Simulation summary

nickel monoaluminide (Pm-3m, no. 221), Ir randomly substituted for Ni, 2.8 defects per 100 lattice sites, i.e. 6% of the Ni sublattice / DFT-PBEsol / mass per unit volume 6.53 g cm⁻³ / volumetric strain with respect to the ideal crystal with an equal number of sites (error bar of at least 0.5 percentage points) 1.5 %
Mo (Im-3m), randomly placed Sn atoms on Mo sites, 3.0 per 100 lattice sites / DFT-PBEsol / mass per unit volume 10.5 g cm⁻³ / volumetric strain with respect to the ideal crystal with an equal number of sites (error bar of at least 0.5 percentage points) 0.8 %
HfO2:Sr,Ta (6.25 and 12.5 cat%, respectively) in the monoclinic P21/c phase, no applied stress, one SQS realization with cell contents Hf26Ta4Sr2O64 / r2SCAN+rVV10 / mass per unit volume 9.861 g cm⁻³ / effective frequency of the polar phonons 332 cm⁻¹
monoclinic (P21/c) Hf0.5Zr0.5O2 with Al on 6.25% of the cation sites and P on 6.25% of the cation sites, stress-free, one quasi-random Hf14Zr14Al2P2O64 cell / r2SCAN+rVV10 (remark: a more distorted form of the stress-free monoclinic phase is lower) / mass per unit volume 7.384 g cm⁻³ / effective frequency of the polar phonons 352 cm⁻¹
ruthenium monosilicide (Pm-3m, no. 221), F randomly substituted for Ru, 6.1 defects per 100 lattice sites, i.e. 12% of the Ru sublattice / DFT-PBEsol (remark: many defects may have changed form on relaxing) / mass per unit volume 7.94 g cm⁻³ / volumetric strain with respect to the ideal crystal with an equal number of sites (error bar of at least 0.5 percentage points) 0.7 %
scandium trialuminide (Pm-3m, no. 221), Cl randomly substituted for Al, 2.9 defects per 100 lattice sites, i.e. 4% of the Al sublattice / DFT-PBEsol / mass per unit volume 3.07 g cm⁻³ / volumetric strain with respect to the ideal crystal with an equal number of sites (error bar of at least 0.5 percentage points) 1.2 %
solid Cr(C12H15N)(CO)3 (C12H15N has SMILES C=CCN1CC(C)c2ccccc21), molecular crystal, space group P21/c, 4 formula units per primitive cell / rev-vdW-DF2 / volumetric mass density 1.463 g cm⁻³ / unique-axis lattice constant 9.437 Å
tetragonal (P42/nmc) Hf0.5Zr0.5O2 doped with 6.25 at.% Sn (cation basis), epitaxial constraint: polar phase (111), biaxial strain +2%, orientation of lowest energy for this phase, 1 SQS, Hf15Zr15Sn2O64 / r2SCAN+rVV10 (remark: the tetragonal cell is distorted, and is tetragonal only on average) / mass per unit volume 8.110 g cm⁻³ / effective frequency of the polar phonons 218 cm⁻¹